First-principles data

* rhombohedral Sr3CoInO6 [R-3c, No. 167], T/K = 300: r2SCAN+U frequency at which the normalised accumulated lattice thermal conductivity reaches 50% 62 cm^-1, frequency at which the normalised accumulated lattice thermal conductivity reaches 90% 167 cm^-1
* LiLa2TaO6 [P21/c]: r2SCAN Li RMS displacement per axis at 298 K 0.135 Å, La RMS displacement per axis at 298 K 0.081 Å, Ta RMS displacement per axis at 298 K 0.067 Å, O RMS displacement per axis at 298 K 0.091 Å
* tetragonal RbZn4As2P [P4/mmm, No. 123]: r2SCAN (remark: without LO-TO splitting) maximum zone-center phonon frequency (no LO-TO splitting) 285 cm^-1
* tetragonal Mg2ZnN2 [I4/mmm, No. 139], mobile electrons: HSE06+SOC S (600 K, doping 1e+18 cm⁻³) -601 μV K⁻¹, S (600 K, doping 1e+19 cm⁻³) -404 μV K⁻¹, S (600 K, doping 1e+20 cm⁻³) -214 μV K⁻¹, S (600 K, doping 1e+21 cm⁻³) -74 μV K⁻¹
* UO2F2 [R-3m]: r2SCAN and r2SCAN+rVV10 maximum polar LO phonon wavenumber 1054 cm^-1
* monoclinic Mg4MnO5 [C2/m, No. 12]: r2SCAN+U Mg rms displacement from equilibrium along a, ⟨u_a²⟩^(1/2), at 298 K 0.065 Å, √⟨u_b²⟩ of Mg at 298 K 0.065 Å, Mg c-axis RMS displacement at 298 K 0.065 Å, Mn rms displacement from equilibrium along a, ⟨u_a²⟩^(1/2), at 298 K 0.065 Å, √⟨u_b²⟩ of Mn at 298 K 0.068 Å, Mn c-axis RMS displacement at 298 K 0.065 Å
* cubic GeTe [Fm-3m], Ge 3d core level, reference: germanium, in space group 227: r2SCAN VBM-referenced binding energy (BE) 29.73 eV, ΔBE 0.37 eV, initial-state shift 0.71 eV, core-level shift due to final-state effects -0.35 eV
* MgMnTi(PO4)3 [Cc]: PBEsol+U (remark: without LO-TO splitting) maximum zone-center phonon frequency (no LO-TO splitting) 1186 cm^-1
* monoclinic Ag2HgGeTe3S [Cm, No. 8]: r2SCAN+SOC (remark: The undoped crystal's own electrons and holes change the coefficient by 10 μV/K or more up to 10¹⁹ per cm³ at 600 K and up to 10²⁰ at 900 K, and the second set's often at heavier doping and lower temperature too. Those values, of which some even have their sign reversed, hang on the gap, and on giving electrons and holes the same relaxation time. r2SCAN usually makes a gap too narrow. HSE06 gives these bands a gap of 0.62 eV) intrinsic Seebeck coefficient along the direction of highest electrical conductivity at room temperature -121 μV K⁻¹, intrinsic Seebeck coefficient along the direction of highest electrical conductivity at 600 K -139 μV K⁻¹, intrinsic Seebeck coefficient along the direction of highest electrical conductivity at 900 K -143 μV K⁻¹, thermopower S at room temperature (undoped, direction of second-highest electrical conductivity) -124 μV K⁻¹, thermopower S at 600 K (undoped, direction of second-highest electrical conductivity) -138 μV K⁻¹, thermopower S at 900 K (undoped, direction of second-highest electrical conductivity) -190 μV K⁻¹
* β-GaAlO3: r2SCAN dω/dP of the highest-frequency phonon 4.6 cm-1/GPa, Gruneisen parameter of the highest phonon mode 1.10, lowest Grüneisen parameter among modes from 50 cm-1 upward -1.0, B0 192 GPa
* LaTi3O7 [P21/m]: r2SCAN+U and HSE06 ν of the strongest IR band 397 cm^-1, infrared intensity IIR of the strongest IR-active phonon 2216 km/mol, total integrated IR intensity 17417 km/mol, maximum polar LO phonon wavenumber 836 cm^-1
* tetragonal BaRh2Sn2 [I4/mmm, No. 139]: r2SCAN intrinsic resistivity at 300 K 24 μΩ·cm
* triclinic RbSnSe2S [P-1, No. 2]: r2SCAN+rVV10 mean onsite force constant of the rubidium atoms 23 N/m, mean onsite force constant of the tin atoms 191 N/m, mean onsite force constant of the selenium atoms 102 N/m, mean onsite force constant of the sulfur atoms 111 N/m
* trigonal BiAlTeO6 [P312, No. 149], p-type carriers: r2SCAN+SOC S (600 K, doping 1e+18 cm⁻³) 605 μV K⁻¹, S (600 K, doping 1e+19 cm⁻³) 408 μV K⁻¹, S (600 K, doping 1e+20 cm⁻³) 222 μV K⁻¹, S (600 K, doping 1e+21 cm⁻³) 106 μV K⁻¹
* BP3N6 [P21/c], at 300 K: r2SCAN frequency at which the normalised accumulated lattice thermal conductivity reaches 50% 116 cm^-1, frequency at which the normalised accumulated lattice thermal conductivity reaches 90% 263 cm^-1
* CuAu-ordered Ga0.5Al0.5N, T/K = 300: r2SCAN κph 140 W/m·K, phonon thermal conductivity of the isotopically pure crystal 150 W/m·K, lattice thermal conductivity including grain-boundary scattering (100 nm grains) 46 W/m·K, lattice contribution to the thermal diffusivity 58 mm²/s, volumetric heat capacity at constant volume 2.48 MJ/(m³ K), Cv-weighted anharmonic phonon linewidth as % of frequency 0.33